barite-type RbClO4 by r²SCAN => B_0 18 GPa; vs experiment: bulk modulus = 17.1 GPa